[r2SCAN+rVV10] clean AlN(0001)-2×2 with Al adatoms, reaction N2H4(g) → N2H3* + H* (dissociative adsorption; N2H3 goes to the Al rest atom and H to the Al adatom) at an adatom and the nearest rest atom (bare Al and bare Al), 1.00 nm² cell: ΔZPE‡ (transition state minus adsorbed state) = -0.22 eV, ZPE correction to the transition state energy, referenced to the separated reactants = -0.14 eV, zero-point energy correction to the adsorption energy before reaction = 0.08 eV, zero-point vibrational contribution to the energy of reaction, with the separated reactants as the zero of energy and the product as the final state = -0.02 eV
[HSE06 hybrid DFT] Si, Mo_Si center, defect charge -1, total spin 1/2, point symmetry close to D2d: N↑ − N↓ summed over all Mo atoms = 1.01 electrons, N↑ − N↓ summed over all Si atoms = -0.01 electrons
[r2SCAN+rVV10//rev-vdW-DF2] solid Ga(Me)3, molecular crystal, space group C2/c, Z = 8 in the primitive cell (remark: the same calculation in rev-vdW-DF2 missed its lab check on differences between like compounds; melting and decomposition are ignored; a very soft mode may overstate the entropy and pressure): common logarithm of the equilibrium vapor pressure in Pa at -125 °C = -5.2, common logarithm of the equilibrium vapor pressure in Pa at -75 °C = -0.2, common logarithm of the equilibrium vapor pressure in Pa at -25 °C = 2.7, common logarithm of the equilibrium vapor pressure in Pa at 25 °C = 4.6, T_sub at a vapor pressure of 1 Torr = 237 K
[optB88-vdW//rev-vdW-DF2] the reaction Si2H6* + Cl* → SiH3SiH2* + HCl* on Si-terminated PtSi(011) (axes b < a < c) (remark: the same calculation in rev-vdW-DF2 missed its lab check; only an estimate, as no saddle converged): energy barrier measured from the isolated adsorbed reactants = 0.82 eV
[ωB97M-V//ωB97X-D3(BJ)] the gas-phase dissociative electron attachment e⁻ + SeCl(NHMe) → SeCl⁻ + NHMe (remark: not checked against measurements): thermodynamic energy threshold E_thr at 0 K = 0.06 eV
[ωB97M(2)//PBE0-D3(BJ)] gas-phase reaction Sn(tBu)(NMe2)3 → Sn(tBu)(NMe2)2 + NMe2 (remark: not checked against measurements): enthalpy of bond dissociation at 298 K = 250.6 kJ/mol
[r2SCAN+rVV10] α-cristobalite SiO2(101) slab bearing 4.9 single silanols (≡Si-OH) per square nanometer of surface, band of the bend of CH bonded to two C and Hf (the 5th highest in wavenumber of 5 such; 3 modes per cell) at the reacting site before the step O-Hf(C5H5)(NMe2)2* → O-HfH(C5H5)(NMe2)* + MeN=CH2 (earlier: HfCp(NMe2)3 binds at O-H and loses NMe2 as HNMe2), 1.6 nm² surface cell (remark: not checked against measurements): IR band intensity per simulation cell (electric field along the surface normal) = 41 km/mol
[optB88-vdW//r2SCAN+rVV10] a-Al2O3 slab with 7.2 surface OH per nm², reaction O-H* + MoO2Cl2 → O-MoO2Cl* + HCl at a full inhibitor layer of CF3COOH (bound by CF3COOH + OH* → C2O2F3* + H2O; 3.6 per nm²), surface cell area 1.11 nm² (remark: not checked against measurements; one patch of a glass that a learned potential made; other bonds change too; the slab has a lower form): reaction energy with the products still adsorbed, referenced to the separated reactants = -0.15 eV, ΔE_rxn (separated reactants → separated products) = 0.14 eV